Computed values

r2SCAN on r2SCAN+rVV10 geometries gives γ-polytype InSe (R3m) where Cl occupies 6.25% of the Se sites, dopant density 1.1 × 10²¹ cm⁻³ (layered bulk, ordered neutral dopant array, site with 3 nearest In in its layer's upper half along z, undoped-host r2SCAN+rVV10 cell, no SOC) (remark: the same calculation in HSE06 missed its lab check) a BM shift (undoped host, RBA, same electron density n) of 0.989 eV, an optical mass m_opt of the unperturbed host bands filled to the same electron concentration of 0.403 m0 and an unscreened plasmon energy of the undoped host at matched electron density in the rigid-band approximation (RBA) of 1.90 eV.
r2SCAN gives InN (space group P63mc) with 2.78% Se occupancy of the N sites (8.9×10²⁰ Se atoms per cm³) (regularly spaced neutral dopants, constrained to the pristine r2SCAN cell, no SO coupling) (remark: the same calculation in HSE06 missed its lab check) a BM shift (undoped host, RBA, same electron density n) of 1.741 eV, an optical mass m_opt of the unperturbed host bands filled to the same electron concentration of 0.426 m0 and an unscreened plasmon energy of the undoped host at matched electron density in the rigid-band approximation (RBA) of 1.70 eV.
TASK on r2SCAN geometries gives In2O3:Ge (Ia-3, [Ge] = 4.8×10²⁰ cm⁻³, 1.56% of In sites) (uncharged dopants in a regular array, each next to 6 oxygen atoms, r2SCAN lattice as before doping, point symmetry -3 at the dopant, SOC ignored) (remark: the same calculation in HSE06 missed its lab check; another form is close in energy, and other methods may prefer it) a BM shift (undoped host, RBA, same electron density n) of 0.768 eV, an optical mass m_opt of the unperturbed host bands filled to the same electron concentration of 0.345 m0 and an unscreened plasmon energy of the undoped host at matched electron density in the rigid-band approximation (RBA) of 1.38 eV.
LAK on r2SCAN geometries predicts that InSb (F-43m) at a substitutional C doping level of 4.5×10²⁰ cm⁻³ (Sb-site dopant fraction x = 3.12%) (periodically repeated neutral impurity, at the pure host's r2SCAN+rVV10 lattice constants, SOC not included) (remark: the same calculation in HSE06 missed its lab check) has an energy upshift ΔE of the fundamental absorption edge of 0.133 eV, an optical effective mass of the valence-band holes of 0.394 m0 and an intraband plasma frequency of 1.26 eV.